Crystal  Space group  System  Method  Remark  Result
Fe₂CoAl  #123  +1.5% shear strain between [110] and [001]  MACE-MPA-0 (machine-learned potential)  doubtful: it relaxed to a cell whose proportions differ from the given one's by over 8%  E_strain 1.147 meV per atom; τ_shear 2.043 GPa
alpha-SnO  -  +1.6% biaxial strain in the (001) plane  revPBE+D3(BJ)  -  E_strain 4.213 meV per atom; avg. in-plane stress (+ = tension) 2.395 GPa
β-ZnP₂O₆  -  +2% biaxial strain in the (001) plane, other dimensions held  PBEsol  -  E_strain 2.485 meV per atom; avg. in-plane stress (+ = tension) 1.925 GPa
FeCoPtNi  #47  +0.8% uniaxial strain along [001]  EAM (force field)  -  E_strain 0.174 meV per atom; uniaxial normal stress (compression negative) 0.603 GPa
SiC  #44  -4.5% biaxial strain in the (001) plane, other dimensions held  GFN1-xTB (tight binding)  -  E_strain 69.90 meV per atom; avg. in-plane stress (+ = tension) -23.41 GPa
ZnHgI₄  #115  -0.8% uniaxial strain along [100]  r2SCAN+rVV10  -  E_strain 0.259 meV per atom; uniaxial normal stress (compression negative) -0.276 GPa
V₆AlSb  #200  -3% biaxial strain in the (111) plane  PET-OMat-S (machine-learned potential)  -  E_strain 12.93 meV per atom; avg. in-plane stress (+ = tension) -6.006 GPa
C  -  sheet, +2% uniaxial strain in its plane, at right angles to a shortest lattice vector  PET-MAD-S 1.6 (machine-learned potential)  -  E_strain 9.241 meV per atom; σ_2D (uniaxial, tensile positive) 5.638 N/m
KO₃Cl  #62  +6.75% shear strain between [001] and [100]  LDA  -  E_strain 1.846 meV per atom; τ_shear 0.568 GPa
InGaN2  P3m1  +2.4% uniaxial strain along [1-100]  PET-MAD-S 1.6 (machine-learned potential)  -  E_strain 4.589 meV per atom; uniaxial normal stress (compression negative) 4.687 GPa
pyrochlore Sc₂Ge₂O₇  -  -0.8% biaxial strain in the (111) plane  PBEsol  -  E_strain 1.819 meV per atom; avg. in-plane stress (+ = tension) -3.423 GPa
alpha-LiAlO2  R-3m  +2.4% biaxial strain in the (0001) plane  PBEsol+D3  -  E_strain 13.48 meV per atom; avg. in-plane stress (+ = tension) 10.80 GPa
PbSrTi2O6  Fm-3m  -1% uniaxial strain along [001]  PET-MAD-S 1.6+D3(BJ) (machine-learned potential)  -  E_strain 1.035 meV per atom; uniaxial normal stress (compression negative) -2.827 GPa
CdZnTe₂  #156  -1% biaxial strain in the (0001) plane  bond-order (force field)  -  E_strain 1.039 meV per atom; avg. in-plane stress (+ = tension) -0.646 GPa
SnSSe  P2/m  +2% uniaxial strain along [001]  r2SCAN+D3(BJ)-ATM  -  E_strain 3.286 meV per atom; uniaxial normal stress (compression negative) 2.096 GPa
HfZrSiGeO₈  #82  +1.12% shear strain between [110] and [001]  PET-OMAD-S (machine-learned potential)  -  E_strain 0.303 meV per atom; τ_shear 0.863 GPa
MnO2  P42nm  +1% uniaxial strain along [110], other dimensions held  PET-OMat-S (machine-learned potential)  -  E_strain 1.230 meV per atom; uniaxial normal stress (compression negative) 3.902 GPa
Nb₃AlC₂  #194  -1% uniaxial strain along [0001]  MACE-MPA-0 (machine-learned potential)  -  E_strain 1.189 meV per atom; uniaxial normal stress (compression negative) -2.754 GPa
CaY  #221  -3% uniaxial strain along [110]  PET-MAD-S 1.6 (machine-learned potential)  -  E_strain 1.933 meV per atom; uniaxial normal stress (compression negative) -0.470 GPa
NdOCl  P4/nmm  +0.5% uniaxial strain along [100]  PET-OMat-S (machine-learned potential)  -  E_strain 0.107 meV per atom; uniaxial normal stress (compression negative) 0.434 GPa
cubic BaTiO3  Pm-3m  -0.8% biaxial strain in the (001) plane  PBEsol  -  E_strain 2.027 meV per atom; avg. in-plane stress (+ = tension) -2.950 GPa
WTi₃CN₃  #156  +1.5% uniaxial strain along [11-20], other dimensions held  GFN1-xTB (tight binding)  -  E_strain 3.318 meV per atom; uniaxial normal stress (compression negative) 6.522 GPa
CoNiSi₄  #166  +2% biaxial strain in the (10-10) plane  GFN1-xTB (tight binding)  -  E_strain 4.825 meV per atom; avg. in-plane stress (+ = tension) 2.603 GPa
SnGe3Si2N8  Pm  +0.8% uniaxial strain along [100]  PBEsol  -  E_strain 0.306 meV per atom; uniaxial normal stress (compression negative) 1.113 GPa